Calculated properties

(311)-oriented Ge surface, 3.5 Å thick hydrogen-passivated film
functional: GGA-PBEsol
surface energy referenced to the bulk and molecular H2: 0.485 J m⁻²

(11-20)-oriented Si-XII surface, 11.7 Å thick hydrogen-passivated film
functional: GGA-PBEsol
surface energy referenced to the bulk and molecular H2: 0.171 J m⁻²

(10-10)-oriented 4H-CSi surface, 10.7 Å thick hydrogen-passivated film
functional: PET-OMat-S (machine-learned potential)
surface energy referenced to the bulk and molecular H2: -0.170 J m⁻²

(100)-oriented orthorhombic ordered Si0.5Ge0.5 surface (Pmma, #51), 9.9 Å thick hydrogen-passivated film
functional: GGA-PBE
surface energy referenced to the bulk and molecular H2: 0.231 J m⁻²